DFT results

We ran r2SCAN + spin-orbit coupling on ZnO (zinc oxide) (P3m1, #156) (remark: The undoped crystal's own electrons and holes change the coefficient by 10 μV/K or more up to 10¹⁸ per cm³ at 900 K, and the second set's often at heavier doping and lower temperature too. Those values hang on the gap, and on giving electrons and holes the same relaxation time. r2SCAN usually makes a gap too narrow. HSE06 gives these bands a gap of 2.44 eV) and found that its undoped carriers of each sign (900 K) is 6e+16 per cm³.

We ran HSE06 + spin-orbit coupling on InBa₂AsS₅ (Cmc2₁, #36) and found that its undoped carriers of each sign (900 K) is 1.1e+15 per cm³.